DFT results

formula; symmetry; case; theory; remark; result
Pt4Ge5; P63/mmc; -; r2SCAN meta-GGA; -; net moment 0.00 μB/atom
Ba2CrRuO6; P63mc; -; r2SCAN meta-GGA; -; "density 6.53 g/cm³; energy above competing phases -30 meV/atom; cohesive energy 5.49 eV/atom"
Cs2AgVS4; Fddd; -; HSE06 hybrid DFT; -; net moment 0.00 μB/atom
Ca2ZrS4; Pbam; -; r2SCAN+rVV10; -; volume 22.6 Å³/atom
WRu; Pmma; no spin; r2SCAN meta-GGA; -; energy of formation 0.11 eV/atom
icosahedral boron arsenide (B6As); -; -; r2SCAN+rVV10, harmonic; -; "lowest optical phonon at Γ (negative if imaginary) by r2SCAN 238 cm⁻¹; highest phonon at Γ without the LO shift by r2SCAN 1026 cm⁻¹; lowest phonon among the waves that double the cell (negative if imaginary) by r2SCAN 143 cm⁻¹; most imaginary phonon (negative, or 0 if there is none) by r2SCAN 0 cm⁻¹; top of the phonon spectrum by r2SCAN 1038 cm⁻¹; mean phonon frequency by r2SCAN 653 cm⁻¹"
CrRuTe3; P-31c; -; r2SCAN+rVV10; -; energy of formation -0.29 eV/atom
Cs2MnS2; Ibam; -; HSE06 hybrid DFT; -; "largest atomic moment 4.28 μB; magnetisation 0.00 T; lead of parallel spins over the best other order -102 meV per magnetic atom"
LaThC; P-3m1; -; r2SCAN+rVV10; -; "density 8.52 g/cm³; cohesive energy 6.34 eV/atom"
Sn2SiO4; P-4m2; -; r2SCAN+rVV10; -; energy of formation -2.06 eV/atom
Zr2TiN4; Cmc21; -; r2SCAN meta-GGA; -; "density 5.99 g/cm³; energy above competing phases 42 meV/atom; cohesive energy 6.76 eV/atom; states at Fermi level 0.02 per eV per atom"
AgMg2InS4; Cm; -; HSE06 hybrid DFT; -; calculated least direct gap 1.72 eV
Mn2BN; P63/mmc; -; r2SCAN meta-GGA; -; volume 9.3 Å³/atom
ScRuMoO6; P-421m; -; r2SCAN meta-GGA; the magnetic order is undecided; net moment 0.11 μB/atom
Ra2Ba4Au3Sb3; P-3m1; -; r2SCAN+rVV10; -; "shear modulus 19 GPa; Young's modulus 48 GPa"
Mn2VO5; C2/c; -; r2SCAN+U; -; "density 4.06 g/cm³; energy above competing phases 35 meV/atom"
FeRuO4; Pnc2; -; r2SCAN meta-GGA; -; "largest atomic moment 3.61 μB; magnetisation 0.00 T"
NaLiLu2(NO3)8; P1; -; derived from DFT (r2SCAN); -; band gap of the r2SCAN run from which G0W0 starts 3.90 eV
Ce2Fe3Ni; R-3m; -; r2SCAN+rVV10; -; calculated band gap 0.00 eV
FeCo2; I4/mmm; -; r2SCAN with spin-orbit coupling in second variation; -; orbital moment of the most magnetic atom in r2SCAN 0.044 μB
NaCuMnSe2; P3m1; -; r2SCAN meta-GGA; -; net moment 0.00 μB/atom
Zn2Ti2O5; Cmc21; -; r2SCAN+U; -; net moment 0.00 μB/atom
MnScN2; I41/amd; -; HSE06 hybrid DFT; -; calculated band gap 2.02 eV
Cs2Hg(TeO3)2; C2/m; -; r2SCAN meta-GGA; -; bulk modulus 29 GPa